Calculated properties

dimerized Si(100) slab (2×1 reconstruction, one terminal Cl per dimer atom), band of the Si-Cl stretch of Cl bonded to Si (mixed with the motion of the slab's own bonds; the lower in wavenumber of 2 such; 7 modes per cell), 1.2 nm² surface cell
functional: r2SCAN+rVV10
average length of the stretching bonds: 2.057 Å
axial component of the bond's Cartesian interatomic force constant: 14.9 eV/Å²

a-SiO2 (4.1 OH/nm²), band of the Si-H stretch of SiH3 bonded to O (the higher in wavenumber of 2 such; 2 modes per cell) at the reacting site after the step O-H* + SiH3(NiPr2) → O-SiH3* + HNiPr2, 1.5 nm² surface cell
functional: r2SCAN+rVV10
remark: one small patch, and a learned potential made the glass; the product may have lower forms
average length of the stretching bonds: 1.477 Å
axial component of the bond's Cartesian interatomic force constant: 17.3 eV/Å²